Simulation summary

HfO2 in Pca21, N on O's site next to N on O's site, charge +1, spin 1/2, on the O site with 3 Hf at a mean 2.10 Å and the O site with 3 Hf at a mean 2.10 Å, about C1 symmetry, nucleus: Hf with 5 O at 2.03 to 2.19 Å and 2 N at 2.05 to 2.19 Å, 2.05 Å from the atom with the most spin by DD-PBE0 on HSE06 geometries (remark: the electron may be partly the host's own) -> atomic spin population (Voronoi partitioning) -0.002 electrons